| compound | symmetry | functional | remark | result |
|---|---|---|---|---|
| VMo2NbC4 | Cmmm | HSE12s | - | calculated band gap 0.00 eV |
| NaTaN2 | I-42d | DFT (PBEsol) | - | volume per atom 15.5 Å³ per atom |
| RhNiAl2 | Fm-3m | DFT (r2SCAN) | - | volume per atom 12.6 Å³ per atom |
| Mg4BrClI6 | Cm | DFT-LDA | - | reciprocal of the direction-averaged inverse hole effective mass 0.596 m₀; excess enthalpy over a mechanical mixture of Pm Mg2BrI3 and Pm Mg2ClI3 -0.016 meV per atom |
| Sr-Ni compound SrNi3 | R-3m | hybrid DFT (HSE06) | doubtful: the cells may be in different spin or electronic states, so their differences needn't come from the stated change | volume per atom 17.9 Å³ per atom |
| sodium silicide (NaSi) | P3m1 | vdW-DF-cx | - | E_f 0.02 eV atom⁻¹ |
| W-Ta-Al compound WTaAl10 | P312 | DFT (r2SCAN) | - | E_f -0.19 eV atom⁻¹ |
| lithium barium calcium arsenide (Li2BaCaAs2) | P-3m1 | hybrid DFT (HSE06) | - | calculated band gap 1.23 eV |